First-principles data

* Cd5(SH)2S3BrCl [Pmn21]: r2SCAN+D3, for its lowest face γs 0.13 J m-2, surface ionization energy 7.75 eV
* Li3In17N18 [Cm], (100) surface: r²SCAN surface energy 1.36 J m-2
* NaLiSn2N2 [Pmn21], (012) surface: r2SCAN+rVV10 (remark: perhaps lowered by a distortion) surface energy 0.96 J m-2
* orthorhombic La4O4SeS2 [#38]: r²SCAN ρ 5.60 g cm⁻³, decomposition energy (negative if stable) 2 meV atom⁻¹, cohesive energy 6.37 eV per atom
* tetragonal Ag15ZnSiP15N32 [#82]: r2SCANh ρ 6.23 g cm⁻³, decomposition energy (negative if stable) 129 meV atom⁻¹
* tetragonal Mg4CdO5 [#87]: HSE06 with spin-orbit coupling where it matters, over all directions CBM effective mass 0.34 m₀
* triclinic Na4W5S20 [#1]: r2SCAN+rVV10 ρ 4.21 g cm⁻³, decomposition energy (negative if stable) 52 meV atom⁻¹, cohesive energy 4.44 eV per atom
* rhombohedral LaHf2NbC2N2 [#166]: r²SCAN weighted surface energy γ̄ (Wulff shape) 1.38 J m-2, degree of flatness of the equilibrium particle shape 1.08, elongation ratio of the Wulff shape 1, sphericity of the equilibrium crystal shape 0.86, formation energy E_f of 5 nm NPs -1.152 eV per atom
* rhombohedral Mg3InGaO6 [#160], neutral O vacancy, oxygen chemical potential at its upper limit: r²SCAN E_form 4.72 eV
* trigonal thallium(I) tungstate(01-11) slab [#164]: r2SCAN+rVV10 (remark: perhaps lowered by a distortion) surface energy 0.26 J m-2
* monoclinic In3Al3SiS8 [#5]: r2SCAN+rVV10 volume per atom 23.9 Å3/atom
* MgCd3S4 [P-43m]: HSE calculated smallest direct band-gap energy Eg,dir 2.70 eV
* La4Ni3O8 [I4/mmm]: r2SCAN+U ρ 6.87 g cm⁻³, decomposition energy (negative if stable) 122 meV atom⁻¹
* triclinic Ti8Ge15OsO48 [#1]: HSE net magnetization 0.00 Bohr magnetons per atom
* Li5CuS3 [I-4m2]: HSE net magnetization 0.00 Bohr magnetons per atom
* hexagonal cadmium(II) sulfide(0001) slab [#194]: r2SCAN+rVV10 (remark: may be polar) surface energy 0.73 J m-2
* orthorhombic WMo2Ni3Pd3 [#40]: r²SCAN volume per atom 13.5 Å3/atom
* cubic TaRe [#221]: r²SCAN net magnetization 0.00 Bohr magnetons per atom
* monoclinic Pd5Se2 [#15]: r²SCAN calculated bandgap energy 0.00 eV
* La10Al2N5 [P4/mmm]: GGA-PBEsol bulk modulus 78 GPa
* monoclinic K4Ce3O7(O2) [#8]: r²SCAN ρ 4.41 g cm⁻³, decomposition energy (negative if stable) 145 meV atom⁻¹, cohesive energy 5.11 eV per atom
* monoclinic NaSrCaInO4 [#13]: an optimally tuned hybrid (PBE-based) tuned short-range Fock exchange fraction α 24.5 %, WF spread Ω for the orbital used to tune the hybrid 3.48 Å²
* tetragonal TiPt7 [#139]: r²SCAN net magnetization 0.00 Bohr magnetons per atom
* triclinic Gd16MnSi7O40 [#1]: HSE calculated bandgap energy 2.93 eV